Computed values

At the r²SCAN+rVV10 level, Ti$_{2}$TaS$_{5}$Se (P3m1) shows a density of states N(E) averaged over approximately E$_{F}$ ± 0.2 eV of 0.319 states/eV per atom.
At the DFT-HSE06 level, Ba2Cu2MnO2Se2 (I4/mmm) (remark: doubtful) shows a calculated E$_{gap}$ of 0.6 eV.